Simulation summary

Compound & Space group & Case & Functional & Static εr \\
\hline
Na2ZnSiSe4 & I-42m & - & r²SCAN & 13.2 \\
MgZn4SeTe4 & Imm2 & constrained to the CdZn4SeTe4 lattice & r²SCAN & 9.9 \\